crystal  symmetry  case  functional  remark  enthalpy of formation [eV atom⁻¹]
CaBiSbO4  Cm  1 + 1 superlattice  AM05  doubtful: it includes the strain energy of another functional's geometry  -1.80
Ca2Ni3CuGe2  P3m1  -  DFT-HSE06  -  -0.42
TaRhCu  I4mm  -  RPA@r2SCAN  -  -0.29
Na2NbCl2Br4  C2/m  -  DFT-PBEsol  -  -1.35
Ru2SiGe  R-3m  SL with (m, n) = (4, 4)  DFT-PBEsol  -  -0.50
TiMnCoGa  F-43m  -  mBEEF  doubtful: it includes the strain energy of another functional's geometry  -0.31
TaZn3  P-6m2  -  MACE-MPA-0 (machine-learned potential)  -  0.08
PtAg3  Pm-3m  -  vdW-DF2  doubtful: it includes the strain energy of another functional's geometry  0.09